Calculated properties

Pd2Si (P-62m), dissolved Hf, rich limits set by the pure elements or spontaneous vacancies, ignoring other compounds; PBEsol on r2SCAN geometries (remark: the same calculation in r2SCAN missed its lab check; this route is in doubt); Pd-rich equilibrium activation enthalpy of diffusion via V_Pd, with its most stable site as the zero of energy 4.75 eV; activation energy for Pd-vacancy-mediated diffusion at equilibrium under Si-rich conditions, referenced to the most stable site 2.04 eV